DFT results

With GGA-PBE, we obtain for Sc3InAl2N6 in P3m1 a hole conductivity effective mass (directional harmonic mean) of 0.545 m_0. Calculations on Cu₃TeS₃Cl in R3m, rhombohedral ((0001)-plane biaxial strain: +3%, cell clamped out of plane) with r²SCAN (remark: doubtful) yield a hole conductivity effective mass (directional harmonic mean) of 0.666 m_0.